First-principles data

## KCuMnS$_2$ in Cmme
DFT (r2SCAN) results
energy of formation: -1.02 eV per atom

## Cr$_3$SiB$_4$ in Pmmm
DFT (r2SCAN) results
energy of formation: -0.32 eV per atom

## SrAg2GeSe4 in Pmn21
r²SCAN+rVV10 results
energy of formation: -0.72 eV per atom

## CdPSe$_2$S in C2/m
r²SCAN+rVV10 results
energy of formation: -0.46 eV per atom